{"compound": "rhombohedral MnMgS3", "space_group": "R-3", "system": "Cr substituting for Mn (Cr(Mn)), 1 out of 6", "method": "DFT (PBEsol)", "remark": "doubtful: the moment doesn't fit the electron count, so bands are partly filled on this k-mesh", "net spin moment of the cell [μB]": 0.889, "largest spin moment on one atom [μB]": 2.555}
{"compound": "trigonal AlInCu2O4", "space_group": "P-3m1", "system": "neutral antisite Cu on the In sublattice (Cu(In)), 32-site supercell", "method": "DFT (PBE)", "remark": "doubtful: the moment doesn't fit the electron count, so bands are partly filled on this k-mesh", "net spin moment of the cell [μB]": 1.677, "largest spin moment on one atom [μB]": 0.714}